Simulation summary

CaAlAsO [P63mc] / PBEsol (remark: without LO-TO splitting) / highest zone-center phonon 769 cm-1